Simulation summary

compound; case; method; remark; result
*CH3O → *HCHO + *H on the Al/Ir-terminated IrAl(110) facet; -; RPBE//rev-vdW-DF2; -; activation energy (E_a) relative to the adsorbed reactant state 1.01 eV
elementary step cyclo[CH2CH2CHCHCH]* → c-C5H6* + H* on the aluminum-terminated RuAl(100) surface; -; RPBE//rev-vdW-DF2; -; activation energy (E_a) relative to the adsorbed reactant state 1.30 eV
H-transfer step from adsorbed CHCHCHCHCH to the Mo(110) surface, CHCHCHCHCH* → CHCHCCHCH* + H*; -; RPBE//rev-vdW-DF2; -; activation energy (E_a) relative to the adsorbed reactant state 0.49 eV
*NH3 → *NH2 + *H on the Ni/Si-terminated NiSi(111) facet; -; RPBE//rev-vdW-DF2; -; "activation energy (E_a) relative to the adsorbed reactant state 0.77 eV; transition-state level on the energy profile, with the gas-phase reactant as zero 0.04 eV"
H-transfer step from adsorbed CCH2CHC to the Rh(211) surface, CCH2CHC* → CCHCHC* + H*; -; r2SCAN+rVV10//rev-vdW-DF2; "the same calculation in rev-vdW-DF2 missed its lab check; the slab's lower magnetic state isn't used"; activation energy (E_a) relative to the adsorbed reactant state 0.62 eV
O-transfer step from adsorbed CCCH2O to the Cu(111) surface, CCCH2O* → CH2CC* + O*; -; r2SCAN+rVV10//rev-vdW-DF2; the same calculation in rev-vdW-DF2 missed its lab check; activation energy (E_a) relative to the adsorbed reactant state 0.91 eV
reaction star-C4* → CCC* + C* on Si-terminated MnP-type RhSi(011) (axes b < a < c); star-C4: three bare carbon atoms around a fourth; r2SCAN+rVV10//rev-vdW-DF2; the same calculation in rev-vdW-DF2 missed its lab check; activation energy (E_a) relative to the adsorbed reactant state 1.04 eV
reaction chain-C6* → CCCC* + C2* on Si-terminated IrSi(011) (axes b < a < c); chain-C6: a chain of bare carbon atoms; r2SCAN+rVV10//rev-vdW-DF2; the same calculation in rev-vdW-DF2 missed its lab check; activation energy (E_a) relative to the adsorbed reactant state 1.71 eV
hydrogen transfer from adsorbed CH3CHCH to the N-terminated ε-TaN(10-11) surface to form adsorbed CH3CCH; -; RPBE//rev-vdW-DF2; -; activation energy (E_a) relative to the adsorbed reactant state 0.29 eV
the reaction CH3CH* → CH3* + CH* on W(110); -; RPBE//rev-vdW-DF2; -; activation energy (E_a) relative to the adsorbed reactant state 0.87 eV
cyclo[C(CH2CH3)CH2CH2CH2CH]* → cyclo[C(CH2CH3)CH2CH2CHCH]* + H* on Al/Co-terminated CoAl(110); -; r2SCAN+rVV10//rev-vdW-DF2; "the same calculation in rev-vdW-DF2 missed its lab check; the slab's lower magnetic state isn't used"; "activation energy (E_a) relative to the adsorbed reactant state 0.20 eV; transition-state level on the energy profile, with the gas-phase reactant as zero -1.14 eV"
reaction cyclo[CH2CH2CH2CH2CH]* → cyclo[CH2CH2CH2CHCH]* + H* on Al-terminated γ-TiAl(110); -; RPBE//rev-vdW-DF2; -; activation energy (E_a) relative to the adsorbed reactant state 0.99 eV
the reaction CoCl* → Co* + Cl* on Si-terminated CoSi2(111) precovered with 16.1 Si per nm²; 1.12 nm² cell; rev-vdW-DF2; this method missed its lab check on clean surfaces' barriers; "activation energy (E_a) relative to the adsorbed reactant state 0.35 eV; activation barrier for the back reaction starting from separately adsorbed products 0.33 eV; transition-state destabilisation relative to the clean surface, both energies referenced to the gas (positive = less stable) 0.21 eV"
*CH3NCH2 → *CH3NCH + *H on the Al/Sc-terminated Al3Sc(111) facet; -; rev-vdW-DF2; this method missed its lab check; "activation energy (E_a) relative to the adsorbed reactant state 0.61 eV; transition-state level on the energy profile, with the gas-phase reactant as zero -1.42 eV"
*SiH4 → *SiH3 + *H on NiSi2(111) (Si-terminated); -; optB88-vdW//rev-vdW-DF2; the same calculation in rev-vdW-DF2 missed its lab check; "activation energy (E_a) relative to the adsorbed reactant state 0.89 eV; transition-state level on the energy profile, with the gas-phase reactant as zero 0.63 eV"
reaction Ir(C2H4)2(Cp)* → Ir(C2H4)(Cp)* + C2H4* on Ir(211); -; optB88-vdW//rev-vdW-DF2; "the same calculation in rev-vdW-DF2 missed its lab check; it probably has a faster way to split"; "activation energy (E_a) relative to the adsorbed reactant state 0.39 eV; transition-state level on the energy profile, with the gas-phase reactant as zero -3.12 eV"
*Al(C2H5)I → *Al(C2H5) + *I on Al3Ti(110) (Al-terminated); -; rev-vdW-DF2; "this method missed its lab check; the top lies below the separated reactants or products"; activation energy (E_a) relative to the adsorbed reactant state 0.05 eV
*CH2NH → *CHNH + *H on the Al/Rh-terminated RhAl(110) facet; -; RPBE//rev-vdW-DF2; -; "activation energy (E_a) relative to the adsorbed reactant state 0.35 eV; transition-state level on the energy profile, with the gas-phase reactant as zero -0.19 eV"
HN(CH3)2(a) → N(CH3)2(a) + H(a) on the Si-terminated (112) face of the tetragonal polymorph of MoSi2; -; RPBE//rev-vdW-DF2; -; "activation energy (E_a) relative to the adsorbed reactant state 1.04 eV; transition-state level on the energy profile, with the gas-phase reactant as zero 0.36 eV"
CoO(CH2CHCH2)(ads) → CoO(ads) + CH2CHCH2(ads) on Co(0001); -; r2SCAN+rVV10//rev-vdW-DF2; the same calculation in rev-vdW-DF2 missed its lab check; activation energy (E_a) relative to the adsorbed reactant state 0.93 eV
the reaction CH3CH(CH3)CH3* → CH3C(CH3)CH3* + H* on Ru/Si-terminated CsCl-type RuSi(110); -; rev-vdW-DF2; this method missed its lab check; "activation energy (E_a) relative to the adsorbed reactant state 1.29 eV; transition-state level on the energy profile, with the gas-phase reactant as zero 0.80 eV"
the reaction N(CH3)3* → CH3N(CH2)CH3* + H* on Ni-terminated δ-Ni2Si(100) (axes b < a < c); -; r2SCAN+rVV10//rev-vdW-DF2; the same calculation in rev-vdW-DF2 missed its lab check; "activation energy (E_a) relative to the adsorbed reactant state 1.06 eV; transition-state level on the energy profile, with the gas-phase reactant as zero -0.64 eV"
reaction Ti(CH3CH(CH3)OH)(CH3CH(CH3)O)2(NH2)* → Ti(CH3CH(CH3)O)2(NH2)* + CH3CH(CH3)OH* on N/Ti-terminated TiN(100); -; optB88-vdW//rev-vdW-DF2; the same calculation in rev-vdW-DF2 missed its lab check; activation energy (E_a) relative to the adsorbed reactant state 0.55 eV
RuH(PF2)(PF3)2(ads) → RuH(PF3)2(ads) + PF2(ads) on Ru(0001); -; optB88-vdW//rev-vdW-DF2; "the same calculation in rev-vdW-DF2 missed its lab check; the saddle has no imaginary mode on a rigid slab; an earlier saddle may be higher"; activation energy (E_a) relative to the adsorbed reactant state 0.74 eV